Calculations on a gold-on-silver substitution (AuAg) in L12 Ag₃In (sublattice concentration 1/24) with PET-OMAD-S (machine-learned potential) yield a substitution energy E_sub of -0.18 eV.
With DFT-PBEsol, we obtain for the (11-20) surface of ZrTiGe2 (space group P-6m2) (5.9 Å film) a workfunction of 4.10 eV.